Calculated properties

Cd2Mg5O7 (#12), (001) biaxial strain, ε = -2%
functional: PET-OMat-S (machine-learned potential)
strain energy: 7.739 meV/atom
mean in-plane normal stress in the tension-positive convention: -5.855 GPa

Sb8Se3Te (#156), (0001) biaxial strain, ε = -2.4%
functional: SCAN
remark: doubtful
density of states N(E) averaged over approximately EF ± 0.4 eV: 0.397 states/eV per atom

InAgSTe (#24)
functional: GGA-PBEsol
lattice parameter a: 6.015 Å
length of lattice vector b: 6.192 Å
c: 12.04 Å
mass per unit volume: 5.663 g/cc
mean nearest-neighbor separation: 2.580 Å

MoW3O12 (#38), under uniaxial strain of -3% in the [100] direction, other dimensions fixed
functional: GGA-PBEsol
uniaxial stress (tension positive): -10.39 GPa

Al4Ga4Fe4Ho (#139)
functional: GGA-PBE
formation energy from the elements: -0.36 eV per atom

NiFe3B2 (#42)
functional: GGA-PBEsol
total magnetic moment per atom: 0.97 Bohr magnetons per atom

CoCuYP2 (#119), uniaxially strained by -3% along [001]
functional: PW91
density of states N(E) averaged over approximately EF ± 0.2 eV: 0.351 states/eV per atom

MoTa5C6 (#65)
functional: MACE-MPA-0 (machine-learned potential)
remark: without LO-TO splitting
highest phonon wavenumber at q = 0 (without LO–TO splitting): 605 1/cm